First-principles data

TeS2 [No. 194]; DFT-LDA (remark: doubtful: it includes the strain energy of another functional's geometry); total energy with respect to the P212121 structure 90.60 meV/atom